DFT results

crystal & space group & method & result \\
\hline
GaPd$_{6}$Hf & No. 123 & r²SCAN & elastic stiffness constant C$_{11}$ 241 GPa; elastic stiffness constant C$_{12}$ 161 GPa; elastic stiffness constant C$_{13}$ 151 GPa; elastic stiffness constant C$_{33}$ 236 GPa; elastic stiffness constant C$_{44}$ 95.8 GPa; elastic stiffness constant C$_{66}$ 91.9 GPa \\
NbAgK$_{2}$O$_{4}$ & No. 82 & r²SCAN & electron effective mass m$_{n}$* (density of states) 0.81 m₀; effective density of states in the conduction band at 300 K 1.8e+19 per cm³; energy distance from the lowest conduction band to the next 1.84 eV; effective hole mass 3.6 m₀; hole DOS effective mass 4.5 m₀; effective density of states in the valence band at 300 K 2.4e+20 per cm³ \\